Simulation summary

rhombohedral GaAl4As4Sb (space group R3m) by PET-MAD-S 1.6 (machine-learned potential) => frequency of the lowest Γ-point optical mode (negative values denote imaginary frequencies) 43.95 cm⁻¹
orthorhombic FeCoPt2 (space group Pmmm) by EAM (force field) => frequency of the lowest Γ-point optical mode (negative values denote imaginary frequencies) 70.43 cm⁻¹
InGa2Al2Sb5 (space group R3m) by DFT (PBEsol) => frequency of the lowest Γ-point optical mode (negative values denote imaginary frequencies) 28.83 cm⁻¹
orthorhombic CoNiAl2 (space group Pmc21) by DFT (PBEsol) => frequency of the lowest Γ-point optical mode (negative values denote imaginary frequencies) 72.10 cm⁻¹